hydroxylated monoclinic HfO2(-111) slab with a terminal OH density of 2.3 nm⁻² and a bridging OH density of 2.3 nm⁻², reaction O-H* + Hf(NMe2)4 → O-Hf(NMe2)3* + HNMe2 (Hf(NMe2)4 = tetrakis(dimethylamido)hafnium) at a full inhibitor layer of aniline (bound by aniline + OH* → C6H6N* + H2O; 4.6 per nm²), less one molecule per cell,, slab cell with a surface area of 1.31 nm² / ωB97M-V//r²SCAN+rVV10 (remark: not checked against measurements; a higher saddle may lie on the way; from a constrained structure, not a true saddle) / ΔE_TS (vs. separated reactants) 2.68 eV / reaction barrier from the adsorbed state 3.55 eV / change in transition-state energy due to the inhibitor (inhibited − uninhibited, most favorable site on each) 5.72 eV
Ru(0001), with a quarter layer of O in hcp hollows (2×2), reaction [C6H6N]* + MoCl5 → Cl* + [C6H6N]MoCl4* at a full inhibitor layer of aniline (bound by aniline → C6H6N* + ½ H2; 4.0 per nm²), 1.76 nm² cell / rev-vdW-DF2//r²SCAN+rVV10 (remark: not checked against measurements; an unconfirmed saddle) / ΔE_TS (vs. separated reactants) 1.07 eV
bare W(110) slab, reaction [C5H14NSi]* + Si(OH)(OtBu)3 → OH* + [C5H14NSi]Si(OtBu)3* (Si(OH)(OtBu)3 = tris(tert-butoxy)(hydroxy)silane) at a full inhibitor layer of (dimethylamino)trimethylsilane (bound by SiMe3(NMe2) → SiC5H14N* + ½ H2; 2.0 per nm²), less one molecule per cell,, slab cell with a surface area of 1.48 nm² / optB88-vdW//r²SCAN+rVV10 (remark: not checked against measurements; from a constrained structure, not a true saddle) / ΔE_TS (vs. separated reactants) 2.16 eV / reaction barrier from the adsorbed state 3.83 eV